With DFT (r2SCAN), we obtain for Mo4Co2NiPt (Pmm2) a mean atomic volume of 13.4 Å³ per atom.